{"compound": "Ga2Sr3O6", "space_group": "#14", "method": "HSE06", "cell volume per atom [Å³/atom]": 17.3}
{"compound": "Pt2NiFe", "space_group": "#123", "method": "r2SCAN", "elongation of the Wulff polyhedron": 1, "flatness of the Wulff polyhedron": 1.02, "⟨γ⟩_Wulff [J m⁻²]": 2.02, "E_f of a 5 nm nanoparticle [eV atom⁻¹]": -0.084, "sphericity of the Wulff shape": 0.92}